{"compound": "GeSi2", "space_group": "No. 8", "system": "under uniaxial strain of -2% in the [100] direction", "method": "Tersoff (force field)", "E(ε) − E(0) [meV/atom]": 3.662, "σ_uniaxial (tensile > 0) [GPa]": -2.768}
{"compound": "MgMnCo2Ag2", "space_group": "No. 11", "system": "under uniaxial strain of -2.25% in the [001] direction", "method": "SevenNet-l3i5 (machine-learned potential)", "E(ε) − E(0) [meV/atom]": 2.765, "σ_uniaxial (tensile > 0) [GPa]": -2.707}
{"compound": "GeSnO4", "space_group": "Cmmm", "system": "+3% uniaxial strain along [010], other dimensions held", "method": "LDA", "E(ε) − E(0) [meV/atom]": 12.08, "σ_uniaxial (tensile > 0) [GPa]": 11.92}
{"compound": "beta-tin nitride", "space_group": "No. 176", "system": "-3% equibiaxial strain in (0001)", "method": "revPBE+D3(BJ)", "E(ε) − E(0) [meV/atom]": 19.10, "average in-plane stress (σxx + σyy)/2 (tensile > 0) [GPa]": -6.050}
{"compound": "Sc2AgTiN4", "space_group": "P-6m2", "system": "-1.5% biaxial strain in the (0001) plane, other dimensions held", "method": "PET-OMAD-S (machine-learned potential)", "E(ε) − E(0) [meV/atom]": 7.292, "average in-plane stress (σxx + σyy)/2 (tensile > 0) [GPa]": -6.491}
{"compound": "La3Sc", "space_group": "Imm2", "system": "+1.2% uniaxial strain along [010]", "method": "MACE-MPA-0 (machine-learned potential)", "E(ε) − E(0) [meV/atom]": 0.854, "σ_uniaxial (tensile > 0) [GPa]": 0.659}
{"compound": "CaCrO4", "space_group": "I41/amd", "system": "+1.5% biaxial strain in the (001) plane, other dimensions held", "method": "PET-OMat-S (machine-learned potential)", "E(ε) − E(0) [meV/atom]": 2.609, "average in-plane stress (σxx + σyy)/2 (tensile > 0) [GPa]": 1.853}
{"compound": "CsReN2F2", "space_group": "No. 15", "system": "under uniaxial strain of -2% in the [100] direction", "method": "PET-OMat-S+D3(BJ) (machine-learned potential)", "remark": "doubtful: it relaxed to a cell whose proportions differ from the given one's by over 8%", "E(ε) − E(0) [meV/atom]": 0.597, "σ_uniaxial (tensile > 0) [GPa]": -0.711}
{"compound": "GeSiN2O", "space_group": "P21", "system": "-1% uniaxial strain along [010]", "method": "PBEsol", "E(ε) − E(0) [meV/atom]": 1.175, "σ_uniaxial (tensile > 0) [GPa]": -2.561}
{"compound": "CoPd", "space_group": "No. 65", "system": "under uniaxial strain of -2% in the [001] direction", "method": "MACE-MPA-0 (machine-learned potential)", "E(ε) − E(0) [meV/atom]": 1.795, "σ_uniaxial (tensile > 0) [GPa]": -2.147}
{"compound": "MnFeGaAs", "space_group": "P21", "system": "+0.75% biaxial strain in the (010) plane", "method": "PET-OMat-S (machine-learned potential)", "E(ε) − E(0) [meV/atom]": 0.975, "average in-plane stress (σxx + σyy)/2 (tensile > 0) [GPa]": 1.518}
{"compound": "Pt3PdGe2Si2", "space_group": "No. 6", "system": "-0.75% equibiaxial strain in (010)", "method": "PET-MAD-S 1.6 (machine-learned potential)", "E(ε) − E(0) [meV/atom]": 0.959, "average in-plane stress (σxx + σyy)/2 (tensile > 0) [GPa]": -1.244}
{"compound": "antimony telluride", "space_group": "No. 166", "system": "-1% equibiaxial strain in (0001)", "method": "PET-MAD-S 1.6+D3(BJ) (machine-learned potential)", "E(ε) − E(0) [meV/atom]": 1.267, "average in-plane stress (σxx + σyy)/2 (tensile > 0) [GPa]": -0.644}
{"compound": "TiSn2S3Se3", "system": "two-dimensional structure, uniaxial strain of -0.5% parallel to the shortest primitive vector", "method": "r²SCAN", "E(ε) − E(0) [meV/atom]": 0.222, "uniaxial membrane stress (negative in compression) [N/m]": -0.306}
{"compound": "TaWCo6", "space_group": "P-6m2", "system": "+1.5% biaxial strain in the (0001) plane", "method": "MACE-MPA-0 (machine-learned potential)", "E(ε) − E(0) [meV/atom]": 7.685, "average in-plane stress (σxx + σyy)/2 (tensile > 0) [GPa]": 6.732}
{"compound": "Al2PSb", "space_group": "R3m", "system": "-0.5% biaxial strain in the (10-10) plane", "method": "PBEsol", "E(ε) − E(0) [meV/atom]": 0.536, "average in-plane stress (σxx + σyy)/2 (tensile > 0) [GPa]": -0.662}
{"compound": "B1 zirconium nitride", "system": "+1.5% equibiaxial strain in (001)", "method": "PET-MAD-S 1.6 (machine-learned potential)", "E(ε) − E(0) [meV/atom]": 8.616, "average in-plane stress (σxx + σyy)/2 (tensile > 0) [GPa]": 7.263}
{"compound": "m-hafnium oxide", "system": "-3% equibiaxial strain in (010)", "method": "PBE", "remark": "doubtful", "E(ε) − E(0) [meV/atom]": 17.84}
{"compound": "hexagonal Sb2Te", "system": "+1% equibiaxial strain in (0001)", "method": "PBE+D3(BJ)", "E(ε) − E(0) [meV/atom]": 1.417, "average in-plane stress (σxx + σyy)/2 (tensile > 0) [GPa]": 0.768}
{"compound": "wurtzite aluminum nitride", "space_group": "No. 186", "system": "-1.5% biaxial strain parallel to (0001), zero out-of-plane strain", "method": "MEAM (force field)", "E(ε) − E(0) [meV/atom]": 8.137, "average in-plane stress (σxx + σyy)/2 (tensile > 0) [GPa]": -8.636}
{"compound": "beta-quartz silica", "system": "+2% equibiaxial strain in (10-10)", "method": "LDA", "E(ε) − E(0) [meV/atom]": 6.291, "average in-plane stress (σxx + σyy)/2 (tensile > 0) [GPa]": 3.771}
{"compound": "Hf4TiCN4", "space_group": "No. 160", "system": "+1.5% uniaxial deformation along [11-20], cell otherwise fixed", "method": "SevenNet-l3i5 (machine-learned potential)", "E(ε) − E(0) [meV/atom]": 3.181, "σ_uniaxial (tensile > 0) [GPa]": 5.851}
{"compound": "lutetium fluoride", "space_group": "No. 164", "system": "under uniaxial strain of -3.6% in the [0001] direction", "method": "LDA", "E(ε) − E(0) [meV/atom]": 23.14, "σ_uniaxial (tensile > 0) [GPa]": -15.49}
{"compound": "WMoN2", "space_group": "Pmm2", "system": "+6.75% shear strain between [010] and [100]", "method": "PET-MAD-S 1.6 (machine-learned potential)", "E(ε) − E(0) [meV/atom]": 13.93, "shear stress τ [GPa]": 6.944}